Calculated properties

triclinic Ga₄TiO₈ (P-1) by PBE0 => theoretical largest energy gap near the Fermi level 4.974 eV, theoretical energy of the lowest unoccupied state relative to the highest occupied state 4.974 eV